First-principles data

[HSE06@PBE] Sb2S3 (R-3m): calculated smallest direct gap = 0.558 eV [experiment: Sb2S3 (Pnma): smallest direct gap = 1.72 eV (single crystal, optical absorption)]
[PBE] WZrGe2Si2 (Amm2): formation energy = -0.22 eV/atom